Relaxed structures from a DFT study of the aqueous oxidation of the Si-C bond of Si(OH)2F-CH2SiH3 (a cluster model of SiC or SiCO) by HO2⁻; 3 further explicit waters, multistep oxidation

They can include metastable forms and fragments. Learned potentials proposed many of the starting structures.

The reactants' complex (1 C, 1 F, 14 H, 7 O and 2 Si atoms, charge -1, singlet), relaxed in B3LYP-D4 in a continuum of water:
25
pbc="F F F"
O -0.506 1.989 -1.148
Si -0.072 0.4 -1.011
O -0.271 -0.15 0.471
F 1.534 0.369 -1.371
C -0.895 -0.561 -2.365
Si -0.342 -2.328 -2.637
O -0.497 2.831 1.499
O -1.134 1.687 2.112
O 1.988 2.376 2.364
O 1.907 -0.311 1.964
O -1.93 -2.127 1.133
H 0.451 2.749 1.816
H -0.844 0.929 1.5
H -0.757 -0.015 -3.316
H -1.981 -0.57 -2.161
H -1.117 -2.96 -3.737
H 1.098 -2.388 -3.003
H -0.537 -3.153 -1.415
H -0.513 2.465 -0.284
H 2.67 2.735 1.775
H 2.032 1.39 2.244
H 1.074 -0.314 1.404
H 1.673 -0.784 2.776
H -1.725 -2.86 0.535
H -1.305 -1.399 0.855

The products' complex (1 C, 1 F, 14 H, 7 O and 2 Si atoms, charge -1, singlet), relaxed in B3LYP-D4 in a continuum of water:
25
pbc="F F F"
O 1.911 -0.78 -0.91
Si 1.668 -0.011 0.521
O 1.079 -0.876 1.699
F 3.166 0.554 0.845
C 0.96 2.295 -0.767
Si -0.655 3.214 -1.09
O 0.749 1.341 0.285
O -1.536 -0.645 2
O -0.126 -2.521 -1.353
O -2.178 -0.788 -0.652
O 0.553 -3.424 1.187
H 1.192 -1.415 -1.17
H -0.533 -0.691 1.933
H 1.759 3.004 -0.486
H 1.289 1.793 -1.695
H -1.108 3.911 0.141
H -1.707 2.246 -1.5
H -0.46 4.211 -2.174
H -1.726 0.219 2.394
H 0.03 -2.98 -0.493
H -0.892 -1.926 -1.169
H -1.984 -0.68 0.316
H -2.014 0.087 -1.037
H 0.767 -2.473 1.432
H -0.202 -3.665 1.744

An intermediate (1 C, 1 F, 14 H, 7 O and 2 Si atoms, charge -1, singlet), relaxed in B3LYP-D4 in a continuum of water:
25
pbc="F F F"
O 2.056 -0.654 2.465
Si 1.567 0.049 1.014
O 1.699 -0.884 -0.398
F 3.192 0.618 0.794
C 0.865 1.792 0.887
Si 0.635 2.377 -0.87
O -0.156 -0.529 1.233
O -0.316 -1.961 1.429
O -2.493 0.367 0.31
O -0.295 -2.505 -1.258
O -2.379 -0.867 -2.119
H 1.348 -1.153 2.896
H 2.572 -0.835 -0.811
H -0.108 1.88 1.395
H 1.56 2.494 1.378
H 1.921 2.379 -1.618
H 0.099 3.766 -0.916
H -0.316 1.515 -1.62
H -0.401 -2.289 0.496
H -3.167 0.007 0.906
H -1.622 0.054 0.682
H 0.469 -1.891 -1.139
H -1.022 -1.948 -1.621
H -3.192 -1.373 -2.267
H -2.514 -0.408 -1.25
